Computed values

Calculations on CH$_3$ adsorbed on (110)-oriented, Al/Rh-terminated RhAl after prior adsorption of 4.0 Cl atoms per nm² (surface cell area 1.01 nm²) with rev-vdW-DF2 yield a shortest bond from adsorbate C to surface Rh of 2.25 Å, a shortest bond from adsorbate C to surface Al of 2.39 Å and a longest C-H bond length within the adsorbate of 1.12 Å.